{"formula": "Rh2CoIn", "sg": "Fm-3m", "xc": "DFT (r2SCAN)", "cohesive energy Ec [eV per atom]": 4.67}
{"formula": "AlGe2MoN5", "sg": "Cmc21", "xc": "DFT (r2SCAN)", "cohesive energy Ec [eV per atom]": 5.14}